First-principles data

## α-quartz SiO2(10-10) with 7.6 vicinal silanols per nm², after replacing 7.6 OH per nm² by F, reaction OH(surface) + HF(g) → F(surface) + H2O(g), 1.31 nm² cell
r2SCAN+rVV10 results
remark: not checked against measurements
mean reaction energy (from zero up to this coverage): -0.24 eV
mean reaction energy (from 5.4 per nm² up to this coverage): -0.27 eV

## rutile SnO2 [P42/mnm], S on O's site, net spin 0 μB at charge +2 and 1 μB at charge +1, in a metastable form at charge +2
HSE results
remark: one charge is never the lowest (negative U)
transition level above valence band (+2/+1): 1.19 eV
transition level below conduction band (+2/+1): 1.67 eV

## amorphous indium gallium zinc oxide with an atomic ratio of In:Ga:Zn = 2:1:1, H atom (of a hydroxyl; nearest O at 0.975 and 1.91 Å; its O has Ga at 2.12 Å (which has 5 O), In at 2.15 Å (5 O), In at 2.27 Å (6 O)) at interstitial H (charge -1; as a hydroxyl; nearest metals In at 2.4 Å, Ga at 2.5 Å, In at 2.8 Å, In at 2.8 Å and In at 3.2 Å)
HSE06 on r2SCAN geometries results
remark: such values missed their lab check, which had only other elements; a learned potential made the glass; it may ionize in a larger cell; metals trap two of the electrons, and in HSE06 such forms are almost never as stable as charge +1; includes a lasting rearrangement of the glass
quadrupole coupling C_Q of ²H: 0.267 MHz
field-gradient asymmetry η: 0.03

## HZO [Pc, No. 7], carbon–hydrogen defect pair (C_{O}–H_{i}), on the O site with 2 Hf + 1 Zr neighbours at a mean 2.11 Å, net spin 1 μB at charge +2 and 0 μB at charge +1, in a metastable form at charge +1
HSE results
remark: it has rearranged away from the named sites; one charge is never the lowest (negative U); the host also self-traps holes; such energies were too low in their lab check
vertical emission energy if radiative (hole capture at charge +1): 1.27 eV
vertical photoionization energy (hole release from charge +2): 3.48 eV